formula & symmetry & functional & result \\
\hline
Mn2RhIr & I4/mmm & DFT-r2SCAN & σ_abs/V for a small spherical nanoparticle in water at λ = 400–700 nm 6.8 μm²/μm³; σ_abs/V for a small spherical nanoparticle in water at λ = 700–1350 nm 3.3 μm²/μm³ \\
LaIrAuGe2 & P4/nmm & DFT-r2SCAN & σ_abs/V for a small spherical nanoparticle in water at λ = 400–700 nm 20 μm²/μm³; σ_abs/V for a small spherical nanoparticle in water at λ = 700–1350 nm 6.7 μm²/μm³ \\
Ca3YRh8 & R3m & DFT-r2SCAN & bulk elastic modulus 144 GPa \\
CoRh4Pt5 & Pmmm & DFT-r2SCAN & Co 3d PDOS at EF (states/eV/Co atom) 1.02; Rh 4d PDOS at EF (states/eV/Rh atom) 1.79; Pt 5d PDOS at EF (states/eV/Pt atom) 1.01 \\